Computed values

Within r2SCAN, Sb2 Ta1 Ti5 (space group #115) is found to have a shear modulus G of 61.8 GPa, a Young's modulus of elasticity of 160 GPa, a Poisson's ratio σ of 0.30, a ρ_calc of 7.70 g cm⁻³, a bulk modulus (K) of 131 GPa and a universal anisotropic index of 0.63.